Computed values

Task: estimate the r2SCAN meta-GGA result for Co substituting for Rh in WRh3 (P63/mmc) (1 in 18).
Answer: density of states within about 0.4 eV of the Fermi energy 0.634 states/eV per atom and spin polarization near the Fermi level 1.01 %

Task: estimate the r2SCAN meta-GGA result for Ni8CuSn2Sb (Cm, #8).
Answer: density of states within about 0.4 eV of the Fermi energy 0.759 states/eV per atom

Task: estimate the GAM result for V7Ru (Im-3m, #229).
Answer: density of states within about 0.4 eV of the Fermi energy 1.363 states/eV per atom

Q: What does r2SCAN+SOC give for a neutral Y vacancy (11-fold site) in Y6RuSb2 (P-62m, #189) (27-atom cell)?
A: The density of states within about 0.4 eV of the Fermi energy is 0.858 states/eV per atom.

Q: What does HSE06 hybrid DFT give for Au4Cu3 (I4/mmm, #139)?
A: The density of states within about 0.4 eV of the Fermi energy is 0.237 states/eV per atom.

Task: estimate the GGA-PBEsol result for Ti4CoGe3 (I4/mcm, #140).
Answer: density of states within about 0.4 eV of the Fermi energy 1.017 states/eV per atom, polycrystalline shear modulus in the Voigt-Reuss-Hill approximation 59.93 GPa, E_Hill 159.4 GPa, c11 285.6 GPa, c12 119.9 GPa and c13 74.51 GPa

Task: estimate the rev-vdW-DF2 result for N-site As (site 2 of 2) in hexagonal Ta2N (P-31m, #162) (1 in 9).
Answer: density of states within about 0.4 eV of the Fermi energy 0.407 states/eV per atom

Q: What does optPBE-vdW give for an atomically thin sheet of TaW2SnS8?
A: The density of states within about 0.4 eV of the Fermi energy is 0.300 states/eV per atom.

Q: What does r2SCAN meta-GGA give for Au-site Cu in PdAuO2 (P63/mmc, #194) (1 in 8)?
A: The density of states within about 0.4 eV of the Fermi energy is 0.565 states/eV per atom.

Task: estimate the r2SCAN+rVV10 result for Co2AuAgSn4 (P2/m, #10).
Answer: density of states within about 0.4 eV of the Fermi energy 0.589 states/eV per atom

Task: estimate the vdW-DF-C09 result for a neutral Ti vacancy in TiCuAl (I4mm) (27-atom cell).
Answer: density of states within about 0.4 eV of the Fermi energy 0.733 states/eV per atom

Task: estimate the GGA-PBEsol result for neutral antisite Ga on the La sublattice in La2Pt3InGa4 (P-4m2, #115) (30-atom cell).
Answer: density of states within about 0.4 eV of the Fermi energy 0.537 states/eV per atom

Q: What does r2SCAN meta-GGA give for ordered Y2Si2.5Ge0.5 (C2/m, #12)?
A: The density of states within about 0.4 eV of the Fermi energy is 0.295 states/eV per atom and the E_mix (ref. Y2Ge3 and Y2Si3, both Immm) is 3.771 meV per atom.

Q: What does r2SCAN+D3(BJ)-ATM give for Ge substituting for Al in hcp Al (P63/mmc) (3.12% Ge)?
A: The density of states within about 0.4 eV of the Fermi energy is 0.380 states/eV per atom.

Task: estimate the DFT-LDA result for Zn substituting for Al in LaScAl2 (P4/mmm) (12.5% Zn).
Answer: density of states within about 0.4 eV of the Fermi energy 0.626 states/eV per atom

Task: estimate the r2SCAN+D3(BJ) result for neutral antisite Au on the Mg sublattice (11-fold site) in Mg4Au2Zn (R-3m, #166) (28-atom cell).
Answer: density of states within about 0.4 eV of the Fermi energy 0.290 states/eV per atom

Task: estimate the r2SCAN meta-GGA result for a neutral N vacancy in Hf6NS (P-31c, #163) (32-atom cell).
Answer: density of states within about 0.4 eV of the Fermi energy 0.480 states/eV per atom

Task: estimate the optB88-vdW result for In-site Pb (site 2 of 4) in RhIn5 (Pmma, #51) (1 in 20).
Answer: density of states within about 0.4 eV of the Fermi energy 0.380 states/eV per atom

Task: estimate the PBEsol+D3(BJ) result for a neutral Ag self-interstitial in Ag7Sn (Fm-3m, #225) (32-atom cell) (remark: doubtful).
Answer: density of states within about 0.4 eV of the Fermi energy 0.306 states/eV per atom

Task: estimate the AM05 result for IrCu2Al9 (P4/mmm, #123).
Answer: density of states within about 0.4 eV of the Fermi energy 0.337 states/eV per atom

Q: What does GGA-PBEsol give for Sb-site Si in La2Ni4SbAs3 (P-4m2, #115) (1 in 4)?
A: The density of states within about 0.4 eV of the Fermi energy is 0.537 states/eV per atom.

Task: estimate the HSE06 hybrid DFT result for Au substituting for Cu (site 2 of 2) in MgCu2Zn10 (P-1) (1 in 4).
Answer: density of states within about 0.4 eV of the Fermi energy 0.235 states/eV per atom

Task: estimate the r2SCAN meta-GGA result for P-site Sb (4-fold site) in Ca2Pt7GaP3 (F222, #22) (1 in 12).
Answer: density of states within about 0.4 eV of the Fermi energy 0.329 states/eV per atom

Task: estimate the r2SCAN meta-GGA result for N-site O (next to 2 Ru) in La2RuN3 (Immm, #71) (1 in 15).
Answer: density of states within about 0.4 eV of the Fermi energy 0.612 states/eV per atom